| Compound | Case | Method | Remark | Result |
|---|---|---|---|---|
| Fe_2 on clean TiC(100) | lowest-energy structure lying parallel to the surface | r²SCAN+rVV10 | - | closest Fe···Fe contact within the cluster 2.37 Å; shortest distance to a surface C atom 1.85 Å; Q_Bader of the cluster 0.47 e; total Hirshfeld spin moment of the cluster 6.8 Bohr magnetons; metal–support adhesion energy of the whole cluster, with the free cluster held in its adsorbed shape (positive if bound) 5.00 eV |
| a 2-atom Fe cluster on monolayer MoSe2 | lowest heaped or upright form | r²SCAN+rVV10 | - | closest Fe···Fe contact within the cluster 2.19 Å; shortest distance to a surface Se atom 2.34 Å; Q_Bader of the cluster 0.47 e; total Hirshfeld spin moment of the cluster 6.2 Bohr magnetons; metal–support adhesion energy of the whole cluster, with the free cluster held in its adsorbed shape (positive if bound) 1.85 eV |
| Fe_2 cluster on H-terminated 4H-SiC(0001) (one H per top-layer Si atom) | most stable isomer identified, with any surface reaction | r²SCAN+rVV10 | it reacts with the surface, and a lower structure may well be missing | closest Fe···Fe contact within the cluster 2.49 Å; shortest distance to a surface H atom 1.66 Å; Q_Bader of the cluster 0.73 e; total Hirshfeld spin moment of the cluster 4.2 Bohr magnetons; metal–support adhesion energy of the whole cluster, with the free cluster held in its adsorbed shape (positive if bound) 2.99 eV |
| Fe 5-atom cluster supported on TiN(111) with a complete NH layer occupying the next layer of N sites | minimum-energy piled-up or vertical arrangement | r²SCAN+rVV10 | its magnetic state differs between methods; an idealized termination | closest Fe···Fe contact within the cluster 2.31 Å; shortest distance to a surface N atom 1.96 Å; Q_Bader of the cluster 1.91 e; total Hirshfeld spin moment of the cluster 16.1 Bohr magnetons; metal–support adhesion energy of the whole cluster, with the free cluster held in its adsorbed shape (positive if bound) 4.46 eV |
| iron cluster of 2 atoms on Ru(0001) precovered with a complete H layer in fcc threefold hollows | most stable isomer identified, with any surface reaction | r²SCAN+rVV10 | it reacts with the surface, and a lower structure may well be missing | closest Fe···Fe contact within the cluster 2.29 Å; shortest distance to a surface H atom 1.72 Å; Q_Bader of the cluster 1.35 e; total Hirshfeld spin moment of the cluster 6.4 Bohr magnetons; metal–support adhesion energy of the whole cluster, with the free cluster held in its adsorbed shape (positive if bound) 5.95 eV |
| Fe_2 cluster on monolayer MoTe2 | minimum-energy piled-up or vertical arrangement | r²SCAN+rVV10 | an atom lies within the surface | closest Fe···Fe contact within the cluster 2.47 Å; shortest distance to a surface Mo atom 2.38 Å; Q_Bader of the cluster 0.48 e; total Hirshfeld spin moment of the cluster 5.4 Bohr magnetons; metal–support adhesion energy of the whole cluster, with the free cluster held in its adsorbed shape (positive if bound) 3.14 eV |